The reaction Cl* + SiH3Cl → H* + SiH2Cl2 on Cl-covered Si0.5Ge0.5(100)-(2×1) in which both atoms of every dimer carry one Cl each (1.22 nm² supercell) was studied in r2SCAN+rVV10 (remark: one random arrangement of the alloy), where its length of the new H-Si bond in the product equals 1.49 Å.
The reaction Cl* + Si3H8 → H* + SiH(SiH3)2Cl on Si(100)-(2×1):Cl with one Cl per dimer atom (1.18 nm² supercell) was studied in r2SCAN+rVV10, where its length of the new H-Si bond in the product equals 1.49 Å.
Within r2SCAN+rVV10, the reaction C4H7O2* + H2 → nPrCOOH + H* at a full inhibitor layer of butanoic acid (bound by nPrCOOH + OH* → C4H7O2* + H2O; 3.4 per nm²) on a-SiO2 slab with 4.1 surface OH per nm² (1.45 nm² supercell) (remark: one patch of a glass that a learned potential made; the slab has a lower form) is found to have a length of the new H-Si bond in the product of 1.46 Å.